Crystal  System  Method  Remark  Result
amorphous InGaZnO$_4$  O atom (bonded to 2 In and 1 Ga; 3.96 Å from the defect) at interstitial H (charge +1; as a hydroxyl; nearest metals Ga at 2.4 Å, Ga at 2.6 Å, In at 2.7 Å, In at 2.8 Å and In at 2.8 Å)  r2SCAN meta-GGA  such values missed their lab check; a learned potential made the glass  ¹⁷O C_Q 5.77 MHz; η (EFG) 0.56
amorphous indium gallium oxide with an atomic In:Ga ratio of 3:1  O atom (bonded to 2 In and 1 Ga; 2.61 Å from the defect) at interstitial H (charge -1; as H on metal; nearest metals In at 1.8 Å, In at 1.9 Å, Ga at 3.1 Å, In at 3.2 Å and In at 3.4 Å)  HSE06 on r2SCAN geometries  such values missed their lab check; a learned potential made the glass; usually not the lowest form at this charge; includes a lasting rearrangement of the glass  ¹⁷O C_Q 3.70 MHz
non-crystalline In–Ga–Zn oxide with [In]:[Ga]:[Zn] = 4:1:1  O atom (bonded to 2 In and 2 Zn; 3.13 Å from the defect) at an O vacancy (charge +2; the missing O was bonded to 3 In and 1 Zn; nearest metals In at 2.4 Å, In at 2.4 Å, In at 2.5 Å, Zn at 2.5 Å and Zn at 3.2 Å)  r2SCAN meta-GGA  such values missed their lab check; a learned potential made the glass  ¹⁷O C_Q 2.63 MHz; η (EFG) 0.79
non-crystalline In–Ga–Zn oxide with [In]:[Ga]:[Zn] = 4:2:3  O atom (bonded to 1 In, 2 Ga and 1 Zn; 2.95 Å from the defect) at interstitial H (charge -1; as a hydroxyl; nearest metals Ga at 2.4 Å, Zn at 2.6 Å, Zn at 2.8 Å, In at 2.9 Å and Ga at 3.0 Å)  LAK on r2SCAN geometries  such values missed their lab check; a learned potential made the glass; metals trap two of the electrons, and in HSE06 such forms are almost never as stable as charge +1; the sign means little, as η is near 1  ¹⁷O C_Q 2.83 MHz
amorphous In-Zn oxide (In:Zn = 1:5)  O atom (bonded to 4 Zn; 3.93 Å from the defect) at interstitial H (charge -1; as a hydroxyl; nearest metals Zn at 2.3 Å, Zn at 2.3 Å, Zn at 2.6 Å, Zn at 2.7 Å and Zn at 2.9 Å)  HSE06 on r2SCAN geometries  such values missed their lab check; a learned potential made the glass; it may ionize in a larger cell; metals trap two of the electrons, and in HSE06 such forms are almost never as stable as charge +1  ¹⁷O C_Q -1.78 MHz
amorphous indium gallium oxide with an atomic In:Ga ratio of 2:1  O atom (bonded to 3 In and 1 Ga; 2.71 Å from the defect) at interstitial H (charge -1; as H on metal; nearest metals In at 1.9 Å, In at 2.0 Å, In at 2.4 Å, Ga at 2.7 Å and Ga at 3.2 Å)  HSE06 on r2SCAN geometries  such values missed their lab check; a learned potential made the glass; usually not the lowest form at this charge  ¹⁷O C_Q -3.36 MHz
amorphous indium gallium oxide with an atomic In:Ga ratio of 1:2  O atom (bonded to 1 In and 2 Ga; 2.34 Å from the defect) at interstitial H (charge -1; as H on metal; nearest metals In at 1.8 Å, Ga at 1.9 Å, Ga at 3.2 Å, In at 3.3 Å and Ga at 3.7 Å)  LAK on r2SCAN geometries  such values missed their lab check; a learned potential made the glass; usually not the lowest form at this charge; the sign means little, as η is near 1  ¹⁷O C_Q -4.54 MHz
amorphous indium gallium oxide with an atomic In:Ga ratio of 1:1  O atom (bonded to 2 In and 1 Ga; 3.68 Å from the defect) at interstitial H (charge +1; as a hydroxyl; nearest metals Ga at 2.4 Å, In at 2.7 Å, Ga at 2.8 Å, In at 2.9 Å and In at 3.1 Å)  HSE06 on r2SCAN geometries  such values missed their lab check; a learned potential made the glass; includes a lasting rearrangement of the glass  ¹⁷O C_Q 6.25 MHz
amorphous Ga-Zn oxide (Ga:Zn = 5:1)  O atom (bonded to 3 Ga; 2.82 Å from the defect) at an O vacancy (charge +2; the missing O was bonded to 3 Ga and 1 Zn; nearest metals Ga at 1.9 Å, Zn at 2.4 Å, Ga at 2.4 Å, Ga at 2.5 Å and Ga at 3.2 Å)  r2SCAN meta-GGA  such values missed their lab check; a learned potential made the glass  ¹⁷O C_Q 5.26 MHz; η (EFG) 0.41
amorphous Ga$_2$O$_3$  O atom (neighbours Ga at 1.83 Å (which has 4 O), Ga at 1.86 Å (4 O), Ga at 1.96 Å (6 O); 3.93 Å from the defect) at an O vacancy holding one H (charge -1; as H on metal; the missing O was bonded to 4 Ga; nearest metals Ga at 1.2 Å, Ga at 1.5 Å, Ga at 3.2 Å, Ga at 3.4 Å and Ga at 3.4 Å)  LAK on r2SCAN geometries  such values missed their lab check; a learned potential made the glass; metals trap two of the electrons, and in HSE06 such forms are almost never as stable as charge +1  ¹⁷O C_Q 3.53 MHz; η (EFG) 0.62
non-crystalline In–Ga–Zn oxide with [In]:[Ga]:[Zn] = 2:1:2  O atom (bonded to 1 In, 1 Ga and 2 Zn at 1.86 to 2.19 Å), quenched structure 3, no defects  LAK on r2SCAN geometries  such values missed their lab check; a learned potential made the glass  ¹⁷O C_Q 2.58 MHz
non-crystalline In–Ga–Zn oxide with [In]:[Ga]:[Zn] = 2:2:1  O atom (bonded to 3 In and 1 Ga; 3.55 Å from the defect) at interstitial H (charge +1; as a hydroxyl; nearest metals Ga at 2.3 Å, Ga at 2.3 Å, Zn at 2.4 Å, Zn at 2.5 Å and In at 2.6 Å)  LAK on r2SCAN geometries  such values missed their lab check; a learned potential made the glass; includes a lasting rearrangement of the glass  ¹⁷O C_Q 2.53 MHz